PBEsol on rescaled r²SCAN geometries predicts that cleavage through a sheet of interstitial H in the (111) plane of iridium (Ir) in Fm-3m, No. 225 (1 H per 3 primitive in-plane unit cells (planar density 5.21 × 10¹⁴ cm⁻²), electrically neutral cell, fracture plane between layers initially 2.22 Å apart) (remark: not checked against measurements) has a relaxed cleavage energy (sum over both faces) of 4.13 J/m².